Computed values

According to LAK on r2SCAN geometries, an O atom (bonded to 3 In and 1 Zn; 3.56 Å from the defect) (the lower in coupling of 2 such) at interstitial H (charge -1; as H on metal; nearest metals In at 1.7 Å, Ga at 1.9 Å, Ga at 2.9 Å, In at 3.4 Å and In at 3.5 Å) in amorphous InGaZnO4 (remark: such values missed their lab check; a learned potential made the glass; usually not the lowest form at this charge) has a quadrupole coupling C_Q of ¹⁷O of 2.02 MHz.